Simulation summary

CdCu<sub>2</sub>Ge<sub>5</sub>S<sub>12</sub>(1 0 3) surface (space group I-4), another cut / r²SCAN (remark: may be polar) / E<sub>surf</sub> 0.6 J/m2
AlNaK<sub>2</sub>As<sub>2</sub> (space group Ibam) / r2SCAN+rVV10 / total magnetic moment per atom 0.0 μB/atom